{"formula": "K2Mg(CO3)2 (potassium magnesium carbonate)", "sg": "R-3m", "xc": "r²SCAN", "largest eigenvalue of κ_lat (r2SCAN, phonon BTE, T = 300 K) [W m⁻¹ K⁻¹]": 2.89, "thermal-conductivity-weighted median phonon mean free path at 300 K from r2SCAN BTE calculations [nm]": 5.2, "direction-averaged phonon thermal conductivity of the isotopically pure crystal at 300 K from the Boltzmann transport equation with r2SCAN [W m⁻¹ K⁻¹]": 2.42}